Ga2SeS (space group R3m), R3m order with 50% unlike pairs by r²SCAN+D3(BJ) => total-energy difference E − E(ordered P2/m) 2.288 meV per atom
Sn2MgSrSe4 (space group Imma, #74), Imma ordering, 46% unlike pairs by r²SCAN => total-energy difference E − E(ordered P2/m) 0.243 meV per atom
PbCdLi2O4 (space group Imma, #74), Imma ordering, 46% unlike pairs by SevenNet-l3i5 (machine-learned potential) => total-energy difference E − E(ordered P2/m) 6.876 meV per atom
W2ZrNbC4 (space group Imma, #74), Imma ordering, 62% unlike pairs by HSE (remark: doubtful: it includes the strain energy of another functional's geometry) => total-energy difference E − E(ordered P2/m) 60.06 meV per atom
AgCa2SbS4 (space group Imma, #74), Imma ordering, 46% unlike pairs by GGA-PBEsol => total-energy difference E − E(ordered P2/m) -0.630 meV per atom
ZrPtS4 (space group P-1) by LAK (remark: doubtful: it includes the strain energy of another functional's geometry) => total-energy difference E − E(ordered P2/m) -41.54 meV per atom
CaPbSn2Te4 (space group Imma), Imma order with 62% unlike pairs by mBEEF (remark: doubtful: it includes the strain energy of another functional's geometry) => total-energy difference E − E(ordered P2/m) 1.115 meV per atom
CdSrBa2Te4 (space group Cmmm, #65) by DFT-LDA (remark: doubtful: it includes the strain energy of another functional's geometry) => total-energy difference E − E(ordered P2/m) 60.51 meV per atom
TaZrMg2N4 (space group Imma, #74), Imma ordering, 46% unlike pairs by HSE (remark: doubtful: it includes the strain energy of another functional's geometry) => total-energy difference E − E(ordered P2/m) -6.997 meV per atom
La4GePTe2 (space group Cmmm, #65) by MACE-MPA-0 (machine-learned potential) => total-energy difference E − E(ordered P2/m) 93.03 meV per atom
Sr4As2ClBr (space group P1) by WC (remark: doubtful: it includes the strain energy of another functional's geometry) => total-energy difference E − E(ordered P2/m) -0.606 meV per atom
PtV2Nb2 (space group Cm, #8) by revTPSS (remark: doubtful: it includes the strain energy of another functional's geometry) => total-energy difference E − E(ordered P2/m) -18.95 meV per atom
ScYLi2Te4 (space group Imma, #74) by WC (remark: doubtful: it includes the strain energy of another functional's geometry) => total-energy difference E − E(ordered P2/m) -0.330 meV per atom
Sn2AgScSe4 (space group P-1, #2), chemically ordered, P-1 by BLYP (remark: doubtful: it includes the strain energy of another functional's geometry) => total-energy difference E − E(ordered P2/m) -36.23 meV per atom
PtTiO4 (space group Immm, #71) by GGA-PBEsol => total-energy difference E − E(ordered P2/m) 13.46 meV per atom
HfZrTiN3 (space group P21/m) by optB88-vdW (remark: doubtful: it includes the strain energy of another functional's geometry) => total-energy difference E − E(ordered P2/m) -6.695 meV per atom
InSbSe4 (space group P1, #1) by HISS (remark: doubtful: it includes the strain energy of another functional's geometry) => total-energy difference E − E(ordered P2/m) -63.26 meV per atom
Cd2HfZrN4 (space group Cmmm) by PET-OMAD-S (machine-learned potential) => total-energy difference E − E(ordered P2/m) 183.7 meV per atom
La4Ge2SSe (space group Cmmm, #65) by r²SCAN+SOC (remark: doubtful: it includes the strain energy of another functional's geometry) => total-energy difference E − E(ordered P2/m) -25.81 meV per atom
RuCo3Ni2Si4 (space group Fmm2, #42) by GFN1-xTB (tight binding) => total-energy difference E − E(ordered P2/m) 5.891 meV per atom
SnAu4GeSb2 (space group Imma, #74), Imma ordering, 46% unlike pairs by r²SCAN+SOC (remark: doubtful: it includes the strain energy of another functional's geometry) => total-energy difference E − E(ordered P2/m) 0.126 meV per atom
Rb2PbHfSe4 (space group P-1), P-1 order by r²SCAN => total-energy difference E − E(ordered P2/m) -29.72 meV per atom
Ba4TeSI2 (space group Cmmm, #65) by HSE (remark: doubtful: it includes the strain energy of another functional's geometry) => total-energy difference E − E(ordered P2/m) 45.41 meV per atom
AlSnGaNi2 (space group P2_1/m, #11) by HSE (remark: doubtful: it includes the strain energy of another functional's geometry) => total-energy difference E − E(ordered P2/m) 4.789 meV per atom